Calculated properties

With r2SCAN, we obtain for cleavage on the (100) plane of CaF2 (Fm-3m) (fluorite-type structure, a cut that shares one atomic plane's atoms between the two sides, with F outermost on both sides) (remark: this cut was chosen for its relaxed work, and a flat one may break fewer bonds; on a k-mesh that may miss the band edges) a calculated Eg with the two halves rigidly pulled apart by 1.4 Å of 5.68 eV, a calculated Eg with the two halves rigidly pulled apart by 1.9 Å of 5.60 eV, a calculated Eg with the two halves rigidly pulled apart by 2.6 Å of 5.62 eV and a calculated Eg with the two halves rigidly pulled apart by 3.6 Å of 5.68 eV.

Calculations on Se-site Pb in free-standing 2H-MoSe₂ single layer with rev-vdW-DF2 (remark: not checked against measurements) yield a charge-neutral formation energy using fcc lead and solid selenium as chemical-potential references of 2.54 eV.

Calculations on a Zn atom (bonded to 5 O; 3.64 Å from the defect) at interstitial H (charge +1; as a hydroxyl; nearest metals Zn at 2.6 Å, In at 2.6 Å, Ga at 2.6 Å, In at 2.7 Å and Zn at 2.8 Å) in amorphous InGaZnO₄ with HSE06 on r2SCAN geometries (remark: such values missed their lab check; a learned potential made the glass; includes a lasting rearrangement of the glass) yield a C_Q (e²qQ/h) of ⁶⁷Zn of -24.1 MHz.

With TASK, we obtain for interstitial O near the Al₂O₃/Al₀.₂₅Ga₀.₇₅N(0001) interface (5.4 Å into the Al0.25Ga0.75N from interface 2, the N face, (000-1), of Al0.25Ga0.75N against Al2O3, bonded to 2 Al + 2 Ga at charge +2, bonded to 2 Al + 1 N at charge 0) (remark: one site in one model; includes a wider rearrangement of the stack; the defect moves or rebonds away from this site; the same calculation in HSE06 missed its lab check) a U_eff (q = +1) of -0.20 eV.

With r2SCAN with HSE06 band edges, we obtain for Sc substituting for Y (Sc_Y) in YAG (yttrium aluminium garnet) (μi = μi(pure element) for every species) (remark: not checked against measurements) a formation energy ΔEf with the Fermi level at the center of the bandgap of 0.72 eV and a most stable charge state with the Fermi level at midgap of 0.00 e.

With r2SCAN, we obtain for Ge on Si's site in NiSi (Pnma) (MnP type structure, 96-site supercell) a maximum principal value of the elastic dipole Pij of 3.3 eV.

Calculations on HCHO(a) → HCO(a) + H(a) on Ir(111) precovered with 1.9 hexafluoroacetylacetonato ligands/nm² (1.61 nm² cell, hfac: hexafluoroacetylacetonate) with RPBE//rev-vdW-DF2 (remark: not checked against measurements) yield a surface reaction energy ΔE, each adsorbate in its own cell of -0.61 eV.

With r2SCAN, we obtain for magnesium difluoride (MgF₂) (P4₂/mnm, no. 136) (rutile structure, shear on the (010) plane in the [001] direction, remaining stresses relaxed to zero) an ε⊥ (normal to the slip plane) at shear strain γ = 21% of 1.8 %, an ε⊥ (normal to the slip plane) at shear strain γ = 24.5% of 2.1 %, an ε⊥ (normal to the slip plane) at shear strain γ = 28% of 2.6 %, an ε⊥ (normal to the slip plane) at shear strain γ = 31.5% of 2.9 %, an ε⊥ (normal to the slip plane) at shear strain γ = 35% of 3.3 % and an ε⊥ (normal to the slip plane) at shear strain γ = 37.1% of 3.8 %.

With r2SCAN, we obtain for the Sc-S pair (Sc_Al–S_N) in 2H-aluminium nitride (most stable configuration of each charge state) (remark: not checked against measurements) a lowest principal value of the elastic dipole tensor for q = +1, EF = E_VBM (positive = expansive) of 23.9 eV, an intermediate principal component of the defect elastic dipole in charge state +1, Fermi energy at the valence-band maximum, positive for a defect that expands the host of 25.3 eV and an elastic dipole tensor, max. principal value (q = +1, EF at VBM, > 0 for expansion) of 25.3 eV.

With PBEsol ΔSCF on r2SCAN+rVV10 geometries, we obtain for a surface Si atom (bonded to H and 2 Si, and to N of the adsorbate; 0.1 Å above the adsorbate-free surface's top heavy atom; one of 2 alike) beside reacted NO (inserted into a surface Si-Si bond) on Si(100)-(2×1), with one H on each dimer atom (coverage 0.85 per nm²) (remark: its lab check passed, but had no case like this; other products may be lower) a Si 2p3/2 BE (vs. E_vac of the adsorbate-free surface, one-point calibration to experiment) of 104.71 eV and a Si 2p3/2 CLS relative to the substrate component of 0.72 eV.

Calculations on the reactant complex of the gas-phase reaction HfCp2Cl2 + cyclo[OSiH2OSiH2OSiH2] → Hf(OSiH2OSiH2OSiH2(cyclo[CHCHCHCHCH]))CpCl2 (singlet; second reactant: a molecular model of a siloxane ring of three Si; surface modeled: silica) with ωB97M-V//ωB97X-D3(BJ) (remark: not checked against measurements) yield an enthalpy change from the free reactants at 298 K of -28.4 kJ mol⁻¹.

With r2SCAN ΔSCF on r2SCAN+rVV10 geometries, we obtain for a surface W atom (bonded to H and 10 W; level with the adsorbate-free surface's top heavy atom; one of 2 alike) beside the adsorbed product of the step NH3 → NH2* + H* (NH3 dissociates at a bond to H) on clean W(110) surface (coverage 0.88 × 10¹⁴ cm⁻²) (remark: its lab check passed, but had no case like this; the product may have lower forms) a W 4f7/2 core-level binding energy (CLBE, Fermi-level reference, aligned to one measured peak) of 31.17 eV, a W 4f7/2 CLS relative to the substrate component of -0.22 eV, an initial-state contribution to the W 4f7/2 core-level shift relative to the substrate peak of -0.07 eV and a W 4f7/2 XPS shift due to final-state effects, measured from the substrate's own peak of -0.15 eV.

With r2SCAN, we obtain for an O atom (bonded to 3 Ga; 2.95 Å from the defect) at interstitial H (charge +1; as a hydroxyl; nearest metals Ga at 2.4 Å, Ga at 2.5 Å, Ga at 2.6 Å, In at 2.8 Å and Ga at 2.8 Å) in amorphous In-Ga oxide (In:Ga = 1:5) (remark: not checked against measurements; a learned potential made the glass; without the cell's charged background, about 0.2 eV higher per unit of positive charge; with the core hole its sign may differ) an initial-state O 1s core-level shift (CLS) from the mean O binding energy in the defect-free film of 0.76 eV and an initial-state O 1s core-level binding energy shift relative to the same atom in the defect-free structure of 0.20 eV.

Calculations on an ordered monolayer of the phosphonic acid C6H2F5O3P (R-PO(OH)2 → RPO3H* + ½ H2, R = pentafluorophenyl) on bare Al(111) surface (2.9 molecules/nm², 1 per cell) with r2SCAN+rVV10 on rev-vdW-DF2 geometries (remark: this kind of calculation missed its lab check; such changes were mostly too negative; a thicker slab binds a little more weakly) yield an overlayer-induced change in work function ΔW of -0.46 eV.

Calculations on the gas-phase ligand exchange MoHCp(CO)3 + Zn(C2H5)2 → Mo(C2H5)Cp(CO)3 + ZnH(C2H5) with ωB97M-V//ωB97X-D3(BJ) (remark: not checked against measurements; a lower saddle may exist) yield an enthalpy of the singlet transition state relative to the separated reactants at 298 K of 189.0 kJ mol⁻¹.

Calculations on the band of the O-H stretch of OH bonded to Si (one mode per cell) at the reacting site after the step O-SiMe3* + SiCl4 → O-SiCl3* + SiMe3Cl (earlier: SiMe3(NMe2) binds at O-H and loses NMe2 as HNMe2) on low-cristobalite SiO₂(101) (single-silanol coverage: 4.9 nm⁻²) (1.6 nm² per periodic cell) with r2SCAN+rVV10 (remark: the product may have lower forms) yield an average interatomic distance in the bonds that stretch of 0.960 Å and an interatomic force constant along the bond axis, from the Cartesian Hessian of 50.4 eV/Å².

Calculations on a Zn atom (bonded to 4 O at 1.90 to 2.09 Å) in amorphous ternary oxide containing gallium and zinc in a mole ratio of 1 to 1 (sample 6, generated by quenching, no defect introduced) with HSE06 on r2SCAN geometries (remark: such values missed their lab check; a learned potential made the glass) yield a C_Q (e²qQ/h) of ⁶⁷Zn of 19.6 MHz.

With r2SCAN+rVV10 on r2SCAN geometries, we obtain for an extra Ga atom in amorphous LaAlO3 (charge +1, Fermi level at mid-gap, mean over cells' lowest sites) (remark: not checked against measurements; a learned potential made the glass) a dissolution energy relative to bulk Ga of 0.37 eV and an incorporation energy relative to an isolated Ga atom of -2.66 eV.

With TASK, we obtain for Mo replacing Al near the interface of amorphous Al₂O₃ on a single MoS₂ layer (d = 2.0 Å from interface 1 into a-Al₂O₃, local coordination 4 × O) (remark: one site in one model; the glass itself may hold the carrier; includes a wider rearrangement of the stack; the defect moves or rebonds away from this site; not converged with the cell's size; an unsure charge correction; the same calculation in HSE06 missed its lab check) a (+3/+2) charge transition level above the VBM of monolayer MoS₂ of 0.41 eV.

With r2SCAN ΔSCF on HSE06 geometries, we obtain for a Si atom (bonded to 3 Si at 2.40 to 2.46 Å; 0.0 Å from the defect's centre; 0.2 Å into the Si from the Si/SiO2 interface at the channel's upper face) at a Si dangling bond (backed by three Si) (charge -1; 0.2 Å into the Si from the Si/SiO2 interface at the channel's upper face) in a stack of Al₂O₃-on-SiO₂ dielectric stack on the (001) surface of silicon (remark: atoms' shifts narrowly missed their lab check; one small model of the interface; the frozen core made Si's shifts 12% too large in test molecules) a ΔEB(Si 2p) relative to the same atom in the defect-free system of -1.52 eV.

Calculations on an O atom (neighbours In at 2.09 Å (which has 5 O), In at 2.15 Å (6 O), In at 2.18 Å (5 O), In at 2.31 Å (6 O); 2.48 Å from the defect) at an O vacancy (charge +2; the missing O was bonded to 4 In; nearest metals In at 2.1 Å, In at 2.3 Å, In at 2.5 Å, In at 2.6 Å and In at 3.3 Å) in amorphous ternary oxide containing indium and zinc in a mole ratio of 2 to 1 (broadened by 1 eV, energy scale aligned to the experimental peak of ZnO) with LAK with a full core hole on r2SCAN geometries (remark: such values missed their lab check; a learned potential made the glass) yield an O K-edge absorption onset at a cross section of 0.25 Mb of 531.24 eV, a center of mass of the O K-edge XAS spectrum between 528 and 548 eV of 538.12 eV, an O K-edge NEXAFS peak position (1st of 3) of 533.3 eV, an energy of the 2nd of 3 peaks in the O K-edge XANES of 537.2 eV and an O K-edge photoabsorption peak location (no. 3 of 3) of 539.7 eV.

Calculations on a Ga atom (bonded to 5 O; 3.99 Å from the defect) at interstitial H (charge +1; as a hydroxyl; nearest metals In at 2.4 Å, Zn at 2.5 Å, Zn at 2.6 Å, In at 2.6 Å and In at 2.6 Å) in amorphous phase of In-Ga-Zn-O with 3:1:1 cation stoichiometry with HSE06 on r2SCAN geometries (remark: such values missed their lab check; a learned potential made the glass) yield a ⁷¹Ga quadrupolar coupling constant C_Q of 10.6 MHz.

With PBEsol on HSE06 geometries, we obtain for Y substituting for Si (Y_Si) in zinc-blende Si₀.₅Ge₀.₅ (an ordered alloy, charge 0, spin 1/2, about Cs symmetry, nucleus: Si with 4 Ge at 2.37 to 2.42 Å, 2.37 Å from the atom with the most spin, mean of 2 alike) (remark: sensitive to the k-mesh; the isotropic part lacks core polarization) an isotropic part of the ²⁹Si hyperfine tensor of -24.3 MHz and an axial spin-dipolar term b of the ²⁹Si A-tensor (A∥ = a_iso + 2b) of -1.66 MHz.

With r2SCAN, we obtain for an O atom (bonded to 2 In and 1 Ga; 3.13 Å from the defect) at an O vacancy (charge +2; the missing O was bonded to 1 In and 2 Ga; nearest metals Ga at 1.7 Å, In at 2.3 Å, Ga at 2.9 Å, Ga at 3.0 Å and In at 3.5 Å) in amorphous phase of In-Ga-Zn-O with 3:2:1 cation stoichiometry (remark: not checked against measurements; a learned potential made the glass; without the cell's charged background, about 0.2 eV higher per unit of positive charge; with the core hole its sign may differ) an initial-state O 1s core-level shift (CLS) from the mean O binding energy in the defect-free film of 0.03 eV and an initial-state O 1s core-level binding energy shift relative to the same atom in the defect-free structure of -0.03 eV.

With optB86b-vdW on r2SCAN geometries, we obtain for Al substituting for Ti (Al_Ti) in titanium disilicide (TiSi₂) (Cmcm, no. 63) (chemical potentials bounded by the elemental phases or spontaneous vacancy formation, competing compounds not considered) (remark: not checked against measurements) a defect formation energy of dissolved Al, Ti-rich chemical potentials, bulk Al reference of 3.62 eV and a defect formation energy of dissolved Al, Si-rich chemical potentials, bulk Al reference of 1.92 eV.

With rev-vdW-DF2, we obtain for the band of the antisymmetric N-H stretch of NH2 bonded to Hf (the lower in wavenumber of 2 such; one mode per cell) at the reacting site after the step N-HfCl2(NH2)* + NH3 → N-HfCl(NH2)2* + HCl (earlier: HfCl4 binds at N-H and loses Cl as HCl, then NH3 replaces the grafted group's Cl with NH2, releasing HCl) on β-Si3N4(0001) with 6.0 NH2 and 6.0 NH per nm² (1.5 nm² cell) (remark: not checked against measurements; the product may have lower forms) an IR band intensity per simulation cell (electric field along the surface normal) of 0.2 km/mol.

Calculations on the aqueous cleavage of the Si-O bond of SiF3-OTi(OH)3 (a cluster model of a silicate of Ti) by H3PO4 (3 further explicit waters, etchant at 1 mol/L, associative path) with PBE0-D3(BJ)/SMD//B3LYP-D4 (remark: this method missed its lab check; the change with temperature is unreliable; the vibrations don't confirm a saddle; the metal has fewer neighbors than in many solids, so may react far more easily than its film; the metal may hold too few waters; forms with a further bridge, which can be much lower, were left out) yield a decadic logarithm of the Eyring–Polanyi rate per bond in s⁻¹ at 80 °C with etchant at 1 mol dm⁻³ of 3.9 and a decadic logarithm of the Eyring–Polanyi rate per bond in s⁻¹ at 160 °C with etchant at 1 mol dm⁻³ of 3.4.

With r2SCAN on r2SCAN+rVV10 geometries, we obtain for an N atom (bonded to 2 C, and to Pd of the surface) of intact adsorbed pyridine on bare Pd(111) (coverage 0.95 per nm²) a ground-state QTAIM charge of N of -1.17 e, a Bader atomic charge q(N) in the core-hole final state, hole charge counted of -1.18 e and a Bader electron gain ΔN of the adsorbate in response to core ionization (overestimates the transferred charge) of 0.82.

With r2SCAN+rVV10, we obtain for O3 adsorbed on bare Re(0001) (coverage 0.95 per nm², reacted: split into 3 × O (on Re), 2 O-O bonds opened) (remark: this method missed its lab check; other products may be lower) an E_ads for reactive adsorption from the gas phase (negative if exothermic) of -13.08 eV.

Calculations on the gas-phase protolysis Al(N(CH3)2)3 + CH3SH → Al(N(CH3)2)2(CH3S) + HN(CH3)2 with ωB97X-D3(BJ) yield an internuclear separation of the reacting Al–N bond in the first reactant of 1.78 Å, a MBO(Al–N) for the reacting bond in the first reactant of 1.11, a first reactant's Hirshfeld charge on aluminum of 0.58 e, a length of the reacting H–S bond in the second reactant of 1.34 Å and a Mayer's bond order for the reacting hydrogen-sulfur bond in the second-listed reactant of 0.98.

With PBEsol on HSE06 geometries, we obtain for the Ta-Si pair (Ta_Zr–Si_Zr) in monoclinic zirconium oxide (P2₁/c, no. 14) (charge 0, spin 1/2, about C1 symmetry, nucleus: Si with 3 O at 1.66 to 1.69 Å, part of the defect and with the most spin) (remark: this charge is never the stable one; the isotropic part lacks core polarization) an isotropic part of the ²⁹Si hyperfine tensor of -1490 MHz and an axial spin-dipolar term b of the ²⁹Si A-tensor (A∥ = a_iso + 2b) of -53.2 MHz.

Calculations on the C-Be pair (C_N–Be_B) in boron nitride (BN) (F4̄3m, no. 216) (charge -1, spin 1/2, about C3v symmetry, nucleus: B with 4 N at 1.55 to 1.57 Å, 3.83 Å from the atom with the most spin, mean of 3 alike) with r2SCAN on HSE06 geometries yield a ¹¹B quadrupolar coupling constant CQ of -0.19 MHz and a Voronoi atomic spin population ρ of 0.006 electrons.